Simulation summary

crystal & space group & system & method & volume [Å³ per atom] \\
\hline
Ti4CN3 & Pmmm & +4.5% equibiaxial strain in (001) & DFT-PBEsol & 10.1 \\